Calculated properties

At the AM05 level, ZnCo2Ga (Fm-3m) shows a lowest optical phonon frequency at Γ (imaginary shown as negative) of 222.7 cm-1.
At the HISS level, Ba4MgCd (P4/mmm) shows a lowest optical phonon frequency at Γ (imaginary shown as negative) of 24.96 cm-1.
At the DFT (r2SCAN) level, BeHg3S4 (I-42m) (+0.5% biaxial strain in the (001) plane) shows an E_strained − E_unstrained of 0.226 meV per atom and a mean in-plane normal stress in the tension-positive convention of 0.321 GPa.
According to DFT (PBEsol), VPt intermetallic (P4/mmm, tetragonal) (+2% [001] uniaxial strain) has a density of states within about 0.2 eV of the Fermi energy of 0.710 states/eV per atom, an average v_F of 4.612 10⁵ m/s, an E_strained − E_unstrained of 6.074 meV per atom and an applied uniaxial stress (σ > 0 for tension) of 7.295 GPa.